At the HSE06 on r²SCAN geometries level, an H atom (neighbours Zn at 1.67 Å (which has 4 O), In at 1.91 Å (5 O); nearest O at 2.31 and 2.31 Å) with the most spin in its sphere at interstitial H (charge 0; as H on metal; nearest metals Zn at 1.7 Å, In at 1.9 Å, Ga at 2.8 Å, Zn at 2.8 Å and In at 2.9 Å) in amorphous InGaZnO4 (remark: a learned potential made the glass; the structure isn't a minimum in HSE06; this form is never the stable one in HSE06) shows an isotropic ¹H hyperfine coupling of 739 MHz, a principal ¹H hyperfine value (smallest in size) of 736 MHz, a principal ¹H hyperfine value (middle in size) of 737 MHz and a principal ¹H hyperfine value (largest in size) of 742 MHz.
At the RPBE at r²SCAN's lattice level, the aluminum–boron complex (Al_Si–B_Si) in alpha-quartz silicon(IV) oxide in P3221, no. 154 (defect charge -1, C1 point symmetry) shows a mean distance from B to 3 O neighbours (for the defect's B) of 1.469 Å.
At the r²SCAN on HSE06 geometries level, Al on Si's site next to interstitial H in Si2N2O in Cmc21 (charge +1, spin 1/2, about C1 symmetry, nucleus: Al with 1 O at 1.68 Å and 3 N at 1.78 to 1.93 Å, part of the defect, 1.88 Å from the atom with the most spin) (remark: the isotropic part lacks core polarization) shows an isotropic ²⁷Al hyperfine coupling a of -21.0 MHz and an axial ²⁷Al hyperfine coupling b (A∥ = a + 2b) of 0.37 MHz.
At the r²SCAN+rVV10//rev-vdW-DF2 level, SiICH2CHCH2* -> SiCH2CHCH2* + I* on RhSi(011) with the MnP structure, Si-terminated, in the b < a < c setting (remark: the same calculation in rev-vdW-DF2 missed its lab check) shows an activation barrier from the adsorbed reactant of 0.30 eV.